First-principles data

LDA predicts that a thin film exposing the (11-20) face of Cu4ScP2 (about 8 Å thick (on the ordered crystal's own axes), with Ag for the outermost Cu) has a work function of 4.73 eV.

MS1 gives RuBa3N3 (P63/m) a density of states within about 0.4 eV of the Fermi level of 0.715 states/eV per atom.

EAM (force field) predicts that AlCu4Ag2 (R3m) has an elastic constant C44 of 31.81 GPa, a Poisson's ratio (Hill average) of 0.375, a longitudinal speed of sound in a polycrystal of 4.406 km/s, a transverse speed of sound in a polycrystal of 1.968 km/s and an elastic Debye temperature of 271.9 K.

HSE06 predicts that the (100) surface of CaLa2Ru (C2/m) (18.8 Å film) has a computed band gap of 0.00 eV.

r2SCAN gives Hg substituting for Al in Cd4Al6O12Te (I-43m) (1 in 12) a net spin moment of the cell of 1 μB and a largest spin moment on one atom of 0.220 μB.

r2SCAN gives a neutral Pt-on-Nb antisite (site 2 of 6) in Nb14PtSn (Cmmm) (32-atom cell, from the pure elements) a defect formation energy of -1.46 eV.

PBEsol predicts that neutral V_{Sn} in SnZr2 (I4/mcm) (24-atom cell) has a density of states within about 0.4 eV of the Fermi level of 0.736 states/eV per atom.

PBEsol predicts that neutral Bi_{Sn} in BiSnSc4N2 (P-6m2) (32-atom cell) has a density of states within about 0.4 eV of the Fermi level of 0.448 states/eV per atom.